RhAgTe₄ [P2/m, monoclinic], neutral Te-site vacancy (VTe) (4-fold site), 24-atom cell, μ_i = μ_i(pure element) by HSE06 (remark: doubtful: it includes the strain energy of another functional's geometry) => formation energy 1.78 eV
Sc₄NiCu₃ [P4/mmm, tetragonal], neutral Ni-on-Cu antisite defect (NiCu) (site 2 of 2), 32-atom cell, μ_i = μ_i(pure element) by PBEsol => formation energy -0.45 eV
NaYP₂S₆ [P-1, triclinic], neutral S-site vacancy (VS) (site 2 of 6), 40-atom cell, μ_i = μ_i(pure element) by PBEsol => formation energy 1.02 eV
La₂Ni₃Zn₅ [P-4m2, tetragonal], neutral Ni-site vacancy (VNi) (4-fold site), 30-atom cell, μ_i = μ_i(pure element) by PET-OMat-S (machine-learned potential) => formation energy 0.88 eV
Ti₆VSb₂ [P-62m, hexagonal], neutral N interstitial (Nᵢ), 27-atom cell, μ_i = μ_i(pure element) by r2SCAN+SOC (remark: doubtful: it includes the strain energy of another functional's geometry) => formation energy -2.93 eV
CaIrSn [P31m, trigonal], neutral Ir-site vacancy (VIr) (next to 3 Ca and 6 Sn), 27-atom cell, μ_i = μ_i(pure element) by BEEF-vdW (remark: doubtful: it includes the strain energy of another functional's geometry) => formation energy 1.63 eV
Be₂SeTe [P-4m2, tetragonal], neutral O interstitial (Oᵢ), 32-atom cell, μ_i = μ_i(pure element) by MACE-MPA-0 (machine-learned potential) => formation energy -1.40 eV
BaPtAl₆ [P4/mmm, tetragonal], neutral Al self-interstitial (Alᵢ), 32-atom cell, μ_i = μ_i(pure element) by HSE06 (remark: doubtful: it includes the strain energy of another functional's geometry) => formation energy 0.94 eV
Rb₂GeClBr₃ [Immm, orthorhombic], neutral Cl-site vacancy (VCl), 35-atom cell, μ_i = μ_i(pure element) by SevenNet-l3i5 (machine-learned potential) => formation energy 1.88 eV
Sn₃GeSi₈ [P3m1, trigonal], neutral Sn-on-Si antisite defect (SnSi) (site 8 of 8), 48-atom cell, μ_i = μ_i(pure element) by r2SCAN => formation energy 0.65 eV
Ca₂Ni₃P₄ [P-4m2, tetragonal], neutral Ni-site vacancy (VNi) (site 3 of 3), 36-atom cell, μ_i = μ_i(pure element) by LDA (remark: doubtful: it includes the strain energy of another functional's geometry) => formation energy 1.41 eV
ScInGa₂N₄ [R-3m, rhombohedral], neutral Ga-on-In antisite defect (GaIn), 32-atom cell, μ_i = μ_i(pure element) by WC (remark: doubtful: it includes the strain energy of another functional's geometry) => formation energy -0.61 eV